{"compound": "ZrHfSSe3", "space_group": "Cm, monoclinic", "system": "sheet, 2 layers thick", "method": "DFT (LDA)", "E_vac − E_VBM [eV]": 5.9}